{"compound": "fluorite calcium fluoride", "system": "H_F", "method": "HSE06", "remark": "a charge may not be stable", "lowest stable charge [e]": -2}
{"compound": "GeSi3", "space_group": "P-4m2", "system": "F on Ge's site, an ordered alloy", "method": "HSE06", "remark": "a charge may not be stable; this method missed its lab check", "lowest stable charge [e]": -1}
{"compound": "zinc blende Ge0.5Si0.5", "system": "I_Ge", "method": "r2SCAN with HSE06 band edges", "remark": "a charge may not be stable", "lowest stable charge [e]": -1}
{"compound": "wurtzite aluminum nitride", "system": "Cr_Al", "method": "r2SCAN with HSE06 band edges", "remark": "this method missed its lab check", "lowest stable charge [e]": -2}
{"compound": "α-germanium selenide", "system": "Ni_i", "method": "r2SCAN+rVV10 with HSE06 band edges", "remark": "a lower state may be missing; a further charge may be stable", "lowest stable charge [e]": 0.00}
{"compound": "cubic yttria", "system": "Mo_Y, on the 8a site with 6 O neighbours at a mean 2.28 Å", "method": "HSE06", "remark": "the carriers may be the host's own; a charge may not be stable", "lowest stable charge [e]": -1}
{"compound": "zinc blende gallium phosphide", "space_group": "F-43m, #216", "system": "Ti_i", "method": "DD-RSH-CAM", "remark": "a lower state may be missing; this method missed its lab check", "lowest stable charge [e]": 0.00}
{"compound": "indium gallium zinc oxide", "space_group": "R3m, #160", "system": "N_O, on the 3a site with 3 Ga neighbours at a mean 1.91 Å", "method": "HSE06", "remark": "not checked against measurements", "lowest stable charge [e]": -1}
{"compound": "alpha-antimony(III) telluride", "system": "C_Sb", "method": "r2SCAN+rVV10 with HSE06 band edges", "remark": "this method missed its lab check", "lowest stable charge [e]": -1}
{"compound": "wurtzite zinc oxide", "space_group": "P6_3mc, #186", "system": "Mn_Zn", "method": "HSE06", "remark": "this method missed its lab check", "lowest stable charge [e]": 0.00}
{"compound": "rhombohedral molybdenum disulphide", "system": "Al_Mo", "method": "HSE06", "remark": "a charge may not be stable; not checked against measurements", "lowest stable charge [e]": -3}
{"compound": "zinc-blende GaAs", "space_group": "F-43m", "system": "interstitial Si", "method": "r2SCAN with HSE06 band edges", "remark": "a lower state may be missing; the guest may have taken a host atom's site", "lowest stable charge [e]": 0.00}
{"compound": "α-quartz germania", "system": "Zr_Ge", "method": "DD-RSH-CAM", "lowest stable charge [e]": 0.00}
{"compound": "BN", "space_group": "F-43m", "system": "Cl on N's site", "method": "r2SCAN with HSE06 band edges", "remark": "a charge may not be stable", "lowest stable charge [e]": -2}
{"compound": "ordered Hf0.5Zr0.5O2", "space_group": "Cmmm, #65", "system": "F_O, on the 4g site with 1 Hf + 2 Zr neighbours at a mean 2.10 Å", "method": "DD-RSH-CAM", "remark": "a lower state may be missing; the carriers may be the host's own; a charge may not be stable; a further charge may be stable; this method missed its lab check", "lowest stable charge [e]": -1}
{"compound": "2H-molybdenum diselenide", "system": "Ru_i", "method": "HSE06", "remark": "a lower state may be missing; a charge may not be stable; this method missed its lab check", "lowest stable charge [e]": -2}
{"compound": "tetragonal magnesium fluoride", "system": "Si_i", "method": "r2SCAN with HSE06 band edges", "remark": "a lower state may be missing; a charge may not be stable", "lowest stable charge [e]": -3}
{"compound": "2H-tungsten disulfide", "system": "Rh_W", "method": "r2SCAN+rVV10 with HSE06 band edges", "remark": "a charge may not be stable; a lower state may be missing", "lowest stable charge [e]": -2}
{"compound": "α-silicon nitride", "system": "In_Si, on the 6c site with 4 N neighbours at a mean 1.74 Å", "method": "r2SCAN with HSE06 band edges", "remark": "the carriers may be the host's own; a charge may not be stable; this method missed its lab check", "lowest stable charge [e]": -3}
{"compound": "α-aluminum oxide", "system": "P_O", "method": "r2SCAN with HSE06 band edges", "remark": "this method missed its lab check", "lowest stable charge [e]": -1}
{"compound": "baddeleyite-type hafnia", "system": "Ir_Hf", "method": "HSE06", "lowest stable charge [e]": -3}
{"compound": "silicon carbodiimide nitride", "space_group": "Aea2, #41", "system": "In_Si", "method": "r2SCAN with HSE06 band edges", "remark": "the carriers may be the host's own; a charge may not be stable; a further charge may be stable; this method missed its lab check", "lowest stable charge [e]": -3}
{"compound": "carbon", "space_group": "Fd-3m, #227", "system": "O_C", "method": "HSE06", "remark": "a charge may not be stable", "lowest stable charge [e]": -2}
{"compound": "ferroelectric orthorhombic zirconium dioxide", "system": "Hf_Zr", "method": "r2SCAN with HSE06 band edges", "remark": "a further charge may be stable", "lowest stable charge [e]": 0.00}